DFT results

Q: What does r²SCAN+rVV10 give for a C atom (in C5HF6O2; bonded to 3 F and C; one of 2 alike) of reacted hexafluoroacetylacetone (enol) (split into C5HF6O2 (on Zr) and H (on O)) on ZrO2(-111) (monoclinic, clean surface) (adsorbed at a surface density of 0.75 × 10¹⁴ per cm²) (remark: other products may be lower)?
A: The shortest C-F bond distance is 1.32 Å, the largest bonded C–F distance is 1.36 Å, the d(C–C) is 1.54 Å and the z coordinate relative to the highest non-hydrogen atom of the slab without adsorbate is 2.6 Å.

Task: estimate the r²SCAN+rVV10 result for a C atom (bonded to 2 F and C, and to O of the surface) of intact adsorbed hexafluorobutadiene on hydroxylated monoclinic HfO2(-111), with 2.3 terminal OH and 2.3 bridging OH per nm² (coverage 0.76 per nm²) (remark: a bond of the surface opens).
Answer: shortest C-F bond distance 1.35 Å, largest bonded C–F distance 1.41 Å, d(C–C) 1.55 Å, C–O(surf) bond length 1.34 Å and z coordinate relative to the highest non-hydrogen atom of the slab without adsorbate 0.6 Å

Q: What does r²SCAN+rVV10 give for a C atom (in C4F5; bonded to 2 F and C, and to C of the surface) of reacted hexafluorobutadiene (split into C5H3F5 (with CH3 from the slab, with no bond to the surface) and F (on Si)) on amorphous SiO2 surface with Si-CH3 species at an areal density of 4.1 nm⁻² (adsorbed at a surface density of 0.69 × 10¹⁴ per cm²) (remark: one small patch, and a learned potential made the glass; other products may be lower)?
A: The shortest C-F bond distance is 1.37 Å, the largest bonded C–F distance is 1.38 Å, the d(C–C) is 1.49 Å, the C–C bond length to the surface is 1.50 Å and the z coordinate relative to the highest non-hydrogen atom of the slab without adsorbate is 1.8 Å.